{"compound": "GaMgN4SnY", "space_group": "Pm, No. 6", "method": "PET-OMat-S (machine-learned potential)", "remark": "without LO-TO splitting", "top optical phonon [cm-1]": 619}
{"compound": "zinc cadmium telluride (ZnCdTe2)", "space_group": "P-4m2, No. 115", "system": "+3.6% equibiaxial strain in (001), other strain components zero", "method": "PET-OMat-S (machine-learned potential)", "energy relative to the unstrained cell [meV/atom]": 19.79, "mean in-plane stress, positive in tension [GPa]": 2.485}